Calculated properties

* clean Cu(111) surface, surface Cu atom (bonded to 9 Cu, and to Si of the adsorbate; level with the adsorbate-free surface's top heavy atom; one of 2 alike) beside reacted Si2Cl6 (split into Cl5Si2 (on Cu) and Cl (on Cu)), 1.14 nm⁻² coverage: r2SCAN+rVV10 (remark: other products may be lower) min. Cu-Cu bond distance 2.48 angstrom, longest Cu–Cu bond 2.55 angstrom, Cu–Si bond length to the adsorbate 2.43 angstrom